Calculated properties

DD-PBE0 on HSE06 geometries run on monoclinic ZrO2 in P21/c, Ag on Zr's site, charge +2, spin 1/2, about C1 symmetry, nucleus: O with 1 Ag at 2.10 Å and 3 Zr at 2.24 to 2.57 Å, 2.57 Å from the atom with the most spin (remark: a lower, rearranged state exists) finished: ¹⁷O A_iso = -13.0 MHz, anisotropic ¹⁷O hyperfine coupling constant b (A∥ = a + 2b) = -11.0 MHz, CQ(¹⁷O) = -7.79 MHz, spin density integrated over the atom's Voronoi cell = 0.077 electrons
DD-PBE0 on HSE06 geometries run on α-Al2O3 in R-3c, Zr on Al's site next to interstitial H, charge -1, spin 1/2, about C1 symmetry, nucleus: O with 3 Al at 1.81 to 1.90 Å and 1 Zr at 2.11 Å, 2.11 Å from the atom with the most spin finished: ¹⁷O A_iso = 1.97 MHz, anisotropic ¹⁷O hyperfine coupling constant b (A∥ = a + 2b) = -5.27 MHz, CQ(¹⁷O) = 2.57 MHz, spin density integrated over the atom's Voronoi cell = 0.057 electrons
PBEsol on HSE06 geometries run on ordered Hf0.5Zr0.5O2 in Pc, #7, vacancy–scandium complex (Vac_O–Sc_Hf), polar orthorhombic phase, Hf and Zr in alternate (001) planes, charge +2, spin 1/2, on the O site with 2 Hf and 1 Zr at a mean 2.11 Å, about C1 symmetry, nucleus: O with 2 Zr at 2.02 to 2.30 Å and 1 Hf at 2.11 Å, 2.54 Å from the atom with the most spin finished: ¹⁷O A_iso = -10.5 MHz, anisotropic ¹⁷O hyperfine coupling constant b (A∥ = a + 2b) = -24.5 MHz, spin density integrated over the atom's Voronoi cell = 0.158 electrons
PBEsol on HSE06 geometries run on ferroelectric orthorhombic HfO2, titanium–aluminum complex (Ti_Hf–Al_Hf), charge 0, spin 1/2, about C1 symmetry, nucleus: O with 1 Al at 2.01 Å, 2 Hf at 2.05 to 2.17 Å and 1 O at 2.26 Å, 2.26 Å from the atom with the most spin (remark: a lower, rearranged state exists; the electron may be partly the host's own) finished: ¹⁷O A_iso = -43.1 MHz, anisotropic ¹⁷O hyperfine coupling constant b (A∥ = a + 2b) = -43.3 MHz, CQ(¹⁷O) = -3.41 MHz, spin density integrated over the atom's Voronoi cell = 0.275 electrons